Calculated properties

Calculations on hexagonal Hf<sub>6</sub>Se<sub>5</sub>S [P-62m] with HSE yield an electronic density of states near the Fermi level (within about 0.4 eV) of 0.241 states/eV per atom, a maximum phonon frequency at Γ (simulation cell) of 295.3 cm⁻¹ and an alloy formation enthalpy from the P63/mmc parent compounds HfSe and HfS of 9.486 meV/atom.